Computed values

* MgRhF5 (space group #15): r2SCAN shifted to the HSE06 gap n(589 nm) nearly ⊥ bc 1.56, refractive index n along [010] at λ = 589 nm 1.62, refractive index n for 589 nm light polarised at 4° to the c axis 1.75
* C7H13BCl3NTi (space group #4): r2SCAN+rVV10 average N Bader charge -1.57 e, average H Bader charge 0.04 e, average Ti Bader charge 1.92 e, average B Bader charge 2.05 e, average C Bader charge -0.17 e, average Cl Bader charge -0.59 e